DFT results

At the one-shot HSE06 on r2SCAN+rVV10 orbitals and geometries level, a free-standing (011) film of 7 cation layers cut from polar orthorhombic (Pca21) HfO2 (polar axis c, bare) (remark: not checked against measurements) shows a ΔE_bulk of the parent phase relative to the m-phase (P21/c) of 71.9 meV per cation.
At the HSE06 (partly with r2SCAN force constants) + T-matrix and Boltzmann transport level, an Y_Zn center in wurtzite zinc oxide (direction-averaged, q = +1, n_def = 1e20 cm⁻³, carrier-phonon scattering not included) (remark: the same calculation in r2SCAN missed its lab check on dopants that give free carriers; the defect's scattering is probably a little low) shows a decrease in the lattice contribution to the thermal conductivity at 300 K of 34 % and an extra thermal resistivity at T = 300 K of 9.4 m K/kW.
According to PBEsol, P substituting for Ti at the (131) twin boundary in C54 TiSi2 (one solute atom per 0.73 nm², with a the shortest axis and c the longest) (remark: not checked against measurements) has a solute-induced change in the work of separation per solute atom in the Rice-Wang model, solute staying where cleavage leaves it (negative = embrittling) of -1.12 eV.
According to r2SCAN+rVV10//rev-vdW-DF2, adsorbed MoOCl4 on Mo(110) with preadsorbed H at 5.3 atoms/nm² (lateral cell area: 1.12 nm²) (remark: the same calculation in rev-vdW-DF2 missed its lab check on clean surfaces; an adsorbed state may be short-lived; it may split as it lands) has an adsorption energy ΔE_ads (exothermic negative) of -6.51 eV and a change in adsorbate binding energy from the clean surface (positive = weakened, negative = strengthened) of 0.29 eV.
At the HSE06 on r2SCAN geometries level, an O atom (of a hydroxyl; neighbours Zn at 2.03 Å (which has 4 O), Zn at 2.09 Å (4 O), In at 2.15 Å (5 O); H at 0.980 Å; 0.98 Å from the defect) at interstitial H (charge +1; as a hydroxyl; nearest metals Zn at 2.4 Å, In at 2.5 Å, Zn at 2.8 Å, Zn at 2.9 Å and Ga at 3.2 Å) in amorphous InGaZnO4 of low density (4.75 g/cm³) (remark: such values missed their lab check; a learned potential made the glass; includes a lasting rearrangement of the glass) shows a C_Q(¹⁷O) of -5.21 MHz and an EFG tensor asymmetry of 0.82.
At the r2SCAN + Boltzmann transport with a constant relaxation time level, YNi3Ga2 (P6/mmm) (r²SCAN geometry) (remark: this method missed its lab check on Hall coefficients for a constant mean free path; the mean Hall coefficient's sign depends on the scattering that is assumed; so anisotropic that a polycrystal's value can lie far from the mean) shows an ordinary low-field Hall coefficient R_H for B ∥ a at 295 K (negative for electrons) of -0.072 ×10⁻¹⁰ m³/C, a R_H (ordinary, B → 0, B ∥ c, T = 295 K, negative if electron-like) of 0.453 ×10⁻¹⁰ m³/C and a directional mean of the ordinary Hall coefficient for ω_cτ ≪ 1 at 295 K (R_H < 0 for electrons) of 0.103 ×10⁻¹⁰ m³/C.
According to r2SCAN+rVV10, the reaction AlMe2(OiPr) → C5H12AlO* + H* (by C-H scission; AlMe2(OiPr) = isopropoxodimethylaluminium) on bare (111) face of copper (slab cell with a surface area of 0.88 nm²) has a d_TS(C–H) of the bond cleaved in the reaction of 1.71 Å, a lower bound on ν_imag of the transition state of 602 cm⁻¹ and a zero-point vibrational energy (ZPVE) correction to the transition-state energy vs separated reactants of -0.22 eV.
At the collision-limit rate theory on PW6B95-D3(BJ)//ωB97X-D3(BJ) level, the vapor-phase ligand metathesis of ScBr3 with Si2H6 giving ScHBr2 and SiH3SiH2Br (remark: not checked against measurements; no saddle was found, and the real rate may be far lower) shows an upper bound on log10 k_HPL at 100 °C (k in cm³/molecule/s) of -27.5, an upper bound on log10 k_HPL at 200 °C (k in cm³/molecule/s) of -23.2, an upper bound on log10 k_HPL at 300 °C (k in cm³/molecule/s) of -20.5 and an upper bound on log10 k_HPL at 400 °C (k in cm³/molecule/s) of -18.5.